Within PBEsol, ScLuO3 [P3m1] is found to have a bulk modulus of 171 GPa.

MgCuO2 [P3m1] was studied in CHGNet 0.3.0 (machine-learned potential), where its bulk modulus equals 101 GPa.